Calculated properties

barium thallium sulfide (BaTl2S4) [No. 66]
functional: PET-OMat-S (machine-learned potential)
average volume per atom: 30.3 Å³ per atom

MgCdPt2In2 [P-4m2], +2% biaxial strain in the (001) plane
functional: r²SCAN
density of states within about 0.2 eV of the Fermi energy: 0.408 states/eV per atom
average in-plane normal stress (+ tensile, − compressive): 2.324 GPa

cadmium hafnium nitride (CdHfN2) [No. 166]
functional: r²SCAN
remark: without LO-TO splitting
maximum zone-center phonon frequency (no LO-TO splitting): 614 cm^-1

TiAgAl [P63/mmc]
functional: HSE06
average volume per atom: 16.5 Å³ per atom

magnesium mercury telluride (MgHgTe2) [No. 115]
functional: r²SCAN+D4
average volume per atom: 34.2 Å³ per atom

Nb3Mo3IrAl intermetallic [No. 146]
functional: PBEsol
wavenumber of the lowest-lying optical phonon at the Brillouin zone centre (negative if imaginary): 107.7 cm^-1

CsPSSe2 [Immm]
functional: PBEsol
remark: without LO-TO splitting
maximum zone-center phonon frequency (no LO-TO splitting): 509 cm^-1

F (fluorine) [No. 87], at p = 2 GPa
functional: PBEsol+D3(BJ)
average volume per atom: 12.4 Å³ per atom

Mg5Au3 intermetallic [No. 65]
functional: r²SCAN
density of states within about 0.2 eV of the Fermi energy: 0.265 states/eV per atom

barium strontium cadmium fluoride (BaSrCdF6) [No. 44]
functional: r²SCAN
E_form: -3.59 eV/atom

scandium zirconium nitride (ScZrN) [No. 187], (11-20)-plane biaxial strain: +1.5%, cell clamped out of plane
functional: r²SCAN+SOC
calculated energy gap: 0.00 eV

Ta3N2S [No. 194]
functional: HSE06
calculated energy gap: 0.00 eV

Ba2H2Br3Cl [Pm]
functional: PET-OMat-S (machine-learned potential)
Hill shear modulus: 8.51 GPa
Young's modulus (Voigt–Reuss–Hill average): 22.91 GPa
maximum zone-centre vibrational frequency of the computational cell: 4250 cm^-1
mixing energy relative to BaHBr2 and BaHCl2 in the P2/m structure: 6.195 meV/atom
Voigt-Reuss-Hill Poisson ratio ν_VRH: 0.347
longitudinal acoustic velocity (polycrystalline average): 3.030 km/s

hafnium zirconium platinum sulfide (HfZrPtS6) [No. 8], constrained to the HfZrPtSe6 lattice
functional: r²SCAN+SOC
calculated energy gap: 1.44 eV

CoIrNi4Cu2 intermetallic [No. 139]
functional: LDA
density of states within about 0.4 eV of the Fermi energy: 1.230 states/eV per atom
spin polarization ratio near the Fermi energy: -20.28 %
highest spin moment of any atom: 1.490 Bohr magnetons

MgSn2Se3 [P-3m1]
functional: HSE06
remark: doubtful
calculated energy gap: 0.22 eV